Calculated properties

Crystal, Space group, Case, measured, Method, Remark, Bulk modulus [GPa]
RbKBa2P2, P-4m2, 1 + 1 superlattice, -, PET-OMat-S (machine-learned potential), -, 24
Nb₂W₂C₃, C2/m, -, -, PET-MAD-S 1.6 (machine-learned potential), -, 283
rutile germanium(IV) oxide, -, -, bulk modulus 259 GPa (tetragonal), rigid-ion Morse (force field), -, 281
CuHg₂GaSe₂S₂, Fmm2, "SL with (m, n) = (1, 1)", -, SevenNet-0 (machine-learned potential), -, 52
Zr2PdAuGa2, P-6m2, 1 + 1 superlattice, -, DFT (r2SCAN), -, 136
AgCu₃Au₃In, P-6m2, "SL with (m, n) = (1, 1)", -, PET-MAD-S 1.6 (machine-learned potential), -, 112
In₂H₂SeS, P1, "SL with (m, n) = (1, 1)", -, PET-OMAD-S+D3(BJ) (machine-learned potential), doubtful: it relaxed to a cell whose proportions differ from the given one's by over 8%, 19
ZnCdAs₄, F222, "SL with (m, n) = (1, 1)", -, DFT (r2SCAN), -, 49
Fe₆SiGe, P-4m2, "SL with (m, n) = (2, 2)", -, PET-OMat-S (machine-learned potential), -, 155
scandium orthoniobate (ScNbO₄), P2₁2₁2, -, -, DFT-PBEsol, -, 184
La2VWN4, Pmma, 2 + 2 superlattice, -, DFT-PBEsol, -, 195
Sc₆Ru₄FeCo, Pmma, "SL with (m, n) = (2, 2)", -, PET-OMat-S (machine-learned potential), -, 110
Cr2Ru3Rh3Zn4, Pmmm, 1 + 1 superlattice, -, MACE-MPA-0 (machine-learned potential), -, 175
FeCoRuGe, F-43m, "SL with (m, n) = (1, 1)", -, hybrid DFT (HSE06), -, 210
Y2CrFeIn, Pmma, 2 + 2 superlattice, -, DFT-PBEsol, -, 84
TaVPd, P4mm, "SL with (m, n) = (1, 1)", -, PET-OMat-S (machine-learned potential), -, 180